Simulation summary

a-SiO₂ (4.1 OH/nm²), tris(dimethylamino)silane adsorbed on a full inhibitor layer of (dimethylamino)trimethylsilane (bound by SiMe3(NMe2) + H* → SiC3H9* + C2H7N; 2.8 per nm²), less one molecule per cell,, 10 Pa gas pressure, 1.45 nm² cell by transition-state theory on r2SCAN+rVV10 (remark: not checked against measurements; one patch of a glass that a learned potential made; the slab has a lower form; with estimated vibrations) → log10 θ_mol,eq (fractional, non-reactive) at 250 °C -8.4